[vdW-DF] monoclinic Nb2AsP [C2], niobium-site tungsten (site 3 of 5), site fraction 1/16 (remark: doubtful: it includes the strain energy of another functional's geometry): substitution energy = 1.5 eV
[MVS] SrCaSb [I4/mmm], Si substituting for Sb, 1 in 10: net spin moment of the cell = 1.001 μB, largest spin moment on one atom = 0.009 μB
[rev-vdW-DF2] rhombohedral In4NAs2Sb [R3m]: density of states within about 0.4 eV of the Fermi level = 0.135 states/eV per atom
[DFT (r2SCAN)] Ba2YInSe5 [P21], Bi substituting for Se (next to 1 Y), 1 in 20 (remark: doubtful: the cells may differ in a second way, such as a distortion that only some of them made, so their differences needn't come from the stated change): mean distance from the doped site to its nearest neighbour = 2.946 Å
[hybrid DFT (HSE06)] Cu2BiO4 [I41/a] (remark: doubtful: it includes the strain energy of another functional's geometry): formation energy = -0.7 eV/atom
[hybrid DFT (HSE06)] trigonal Cd8Te3Se4S [P3m1] (remark: doubtful: it includes the strain energy of another functional's geometry): energy of mixing from Cd2SeS and Cd2TeSe in the P3m1 structure = 2.651 meV/atom
[DFT (LDA)] CaAu3Zn3, (0001) surface slab, ~10 Å thick, indexed on the ordered crystal's axes: density of states within about 0.2 eV of the Fermi level = 0.341 states/eV per atom
[DFT-PBEsol] Pt4Ni3Sn [I4/mmm]: lowest optical phonon at the zone centre (negative if imaginary) = 78.44 cm⁻¹